Calculated properties

[r2SCAN] cubic Y2O3 (Ia-3), F on O's site next to a vacancy of O, charge +1 (remark: such values missed their lab check, which had only other elements): initial-state chemical shift of the yttrium 3d binding energy for one atom 1.7 Å from the centre of the defect, referenced to the perfect lattice = 0.57 eV, initial-state chemical shift of the yttrium 3d binding energy for one atom 3.0 Å from the centre of the defect, referenced to the perfect lattice = 0.29 eV, initial-state ΔE_B(Y 3d), defective minus perfect crystal, for a single atom 3.1 Å from the defect centre (lower signed value of 2 site types there) = 0.21 eV, mean Y 3d BE shift vs. defect-free bulk in the initial-state approximation (2 atoms 3.1 Å from the defect centre, higher-valued of 2 groups at this distance) = 0.53 eV, initial-state ΔE_B(Y 3d), defective minus perfect crystal, for a single atom 3.8 Å from the defect centre (lower signed value of 2 site types there) = 0.29 eV, initial-state chemical shift of the yttrium 3d binding energy, referenced to the perfect lattice, for the atom with the higher value of 2 distinct kinds lying 3.8 Å from the centre of the defect = 0.43 eV